Calculated properties

Formula & Symmetry & Theory & Result \\
\hline
CoFeAlSe₄ & P4₁22 & r2SCAN & avg. Bader charge (Co) 0.64 e; avg. Bader charge (Fe) 0.95 e; avg. Bader charge (Al) 2.22 e; avg. Bader charge (Se) -0.95 e \\
VCrMn2 & P4/mmm & r2SCAN & avg. Bader charge (V) 0.54 e; avg. Bader charge (Cr) 0.17 e; avg. Bader charge (Mn) -0.35 e \\
BaAg2Hg2O4 & P4/nbm & r2SCAN & avg. Bader charge (Ag) 0.48 e; avg. Bader charge (Ba) 1.64 e; avg. Bader charge (Hg) 0.81 e; avg. Bader charge (O) -1.06 e \\
Ba₂Ta₆O₁₅(SeO₃)₂ & C2/m & r2SCAN & avg. Bader charge (Ba) 1.69 e; avg. Bader charge (Ta) 3.05 e; avg. Bader charge (Se) 2.07 e; avg. Bader charge (O) -1.23 e \\
K₃BeH₅ & I4/mcm & r2SCAN & avg. Bader charge (K) 0.80 e; avg. Bader charge (Be) 1.61 e; avg. Bader charge (H) -0.80 e \\
YAgGa & P-62m & r2SCAN & avg. Bader charge (Y) 1.63 e; avg. Bader charge (Ag) -0.75 e; avg. Bader charge (Ga) -0.88 e \\
Rh₂CuZn & Cm & r2SCAN & avg. Bader charge (Rh) -0.28 e; avg. Bader charge (Cu) 0.13 e; avg. Bader charge (Zn) 0.42 e \\
N₂O₄ & P2₁/c & r2SCAN+rVV10 & avg. Bader charge (N) 0.76 e; avg. Bader charge (O) -0.38 e \\
KTl₂WCl₈ & P2/m & r2SCAN+U+rVV10 & avg. Bader charge (K) 0.88 e; avg. Bader charge (Tl) 0.77 e; avg. Bader charge (W) 2.32 e; avg. Bader charge (Cl) -0.59 e \\
CaFe₂Ge₂ & C2/m & r2SCAN & avg. Bader charge (Ca) 1.38 e; avg. Bader charge (Fe) 0.18 e; avg. Bader charge (Ge) -0.87 e \\
TiV₂Mo₅ & I4/mmm & r2SCAN & avg. Bader charge (Ti) 1.13 e; avg. Bader charge (V) 0.65 e; avg. Bader charge (Mo) -0.49 e \\
AlCrMoO₆ & P4₂nm & r2SCAN+U & avg. Bader charge (Al) 2.60 e; avg. Bader charge (Cr) 1.93 e; avg. Bader charge (Mo) 2.97 e; avg. Bader charge (O) -1.25 e \\
Pd₃Pt₂Al & Cmmm & r2SCAN & avg. Bader charge (Pd) -0.25 e; avg. Bader charge (Pt) -0.65 e; avg. Bader charge (Al) 2.03 e \\
PbV₂(P₂O₇)₂ & P-1 & r2SCAN+U & avg. Bader charge (Pb) 1.57 e; avg. Bader charge (V) 2.08 e; avg. Bader charge (P) 3.89 e; avg. Bader charge (O) -1.52 e \\
Sr₂MgPt₄Zn₃ & P-4m2 & r2SCAN & avg. Bader charge (Sr) 1.43 e; avg. Bader charge (Mg) 1.54 e; avg. Bader charge (Pt) -1.31 e; avg. Bader charge (Zn) 0.28 e \\
K₄P₃ & Cmcm & r2SCAN+rVV10 & avg. Bader charge (K) 0.74 e; avg. Bader charge (P) -0.99 e \\
Zr₆GeP₂ & P-62m & r2SCAN & avg. Bader charge (Zr) 0.99 e; avg. Bader charge (Ge) -1.99 e; avg. Bader charge (P) -1.99 e \\
Mo₆Cr₇ & R-3m & r2SCAN & avg. Bader charge (Mo) 0.05 e; avg. Bader charge (Cr) -0.04 e \\
NdIr₂B₂ & Fddd & r2SCAN & avg. Bader charge (Nd) 1.70 e; avg. Bader charge (Ir) -0.90 e; avg. Bader charge (B) 0.05 e \\
ScMg₂Co₉ & R-3m & r2SCAN & avg. Bader charge (Sc) 1.61 e; avg. Bader charge (Mg) 1.58 e; avg. Bader charge (Co) -0.53 e \\
Sc4Pd2ZnAl & R-3m & r2SCAN & avg. Bader charge (Sc) 1.52 e; avg. Bader charge (Pd) -1.95 e; avg. Bader charge (Zn) -1.25 e; avg. Bader charge (Al) -0.91 e \\
RaTiTeO6 & P-31c & r2SCAN & avg. Bader charge (Ra) 1.75 e; avg. Bader charge (Ti) 2.35 e; avg. Bader charge (Te) 3.42 e; avg. Bader charge (O) -1.25 e \\
Ag₃B₆O₁₀I & Pnma & r2SCAN & avg. Bader charge (Ag) 0.56 e; avg. Bader charge (B) 2.44 e; avg. Bader charge (O) -1.61 e; avg. Bader charge (I) -0.17 e \\
Cu₃ZnGe & R-3m & r2SCAN & avg. Bader charge (Cu) -0.08 e; avg. Bader charge (Zn) 0.26 e; avg. Bader charge (Ge) -0.01 e \\
TiCoRhGa & F-43m & r2SCAN & avg. Bader charge (Ti) 1.45 e; avg. Bader charge (Co) -0.36 e; avg. Bader charge (Rh) -1.27 e; avg. Bader charge (Ga) 0.18 e \\
Ca₃YIn₄ & P4/mmm & r2SCAN & avg. Bader charge (Ca) 1.31 e; avg. Bader charge (Y) 1.43 e; avg. Bader charge (In) -1.34 e \\
LiCeCu₂P₂ & P-3m1 & r2SCAN & avg. Bader charge (Li) 0.86 e; avg. Bader charge (Ce) 1.58 e; avg. Bader charge (Cu) 0.05 e; avg. Bader charge (P) -1.27 e \\
Rb₂Mg₅Sb₄ & Cmcm & r2SCAN+rVV10 & avg. Bader charge (Rb) 0.76 e; avg. Bader charge (Mg) 1.54 e; avg. Bader charge (Sb) -2.31 e \\
CaMgMnO₄F & C2/c & r2SCAN+U & avg. Bader charge (Ca) 1.66 e; avg. Bader charge (Mg) 1.78 e; avg. Bader charge (Mn) 1.99 e; avg. Bader charge (O) -1.14 e; avg. Bader charge (F) -0.88 e \\
YPd₈Ga₄ & I4/mmm & r2SCAN & avg. Bader charge (Y) 1.86 e; avg. Bader charge (Pd) -0.47 e; avg. Bader charge (Ga) 0.48 e \\
Ba₄TeS₃ & Cmmm & r2SCAN+rVV10 & avg. Bader charge (Ba) 1.45 e; avg. Bader charge (Te) -1.37 e; avg. Bader charge (S) -1.47 e \\
Li5MnI8 & Cmmm & r2SCAN+U+rVV10 & avg. Bader charge (Li) 0.91 e; avg. Bader charge (Mn) 1.22 e; avg. Bader charge (I) -0.72 e \\